Computed values

Within SevenNet-0 (machine-learned potential), CuIrSr₂O₆ (space group I4/m) (remark: not the ground state; doubtful: it relaxed to a cell whose proportions differ from the given one's by over 8%; without LO-TO splitting) is found to have a highest phonon wavenumber at q = 0 (without LO–TO splitting) of 586 1/cm.